Simulation summary

* Cu_Ga with added H near the a-Al₂O₃/a-InGaZnO₄ interface, d_int = 1.9 Å (in a-InGaZnO₄, from interface #1): HSE06 (remark: one site in one model; includes a wider rearrangement of the stack; not checked against measurements) binding energy (positive if bound) relative to interstitial H 4.7 Å into the amorphous InGaZnO4 (Fermi level at mid-gap of amorphous InGaZnO4) 0.16 eV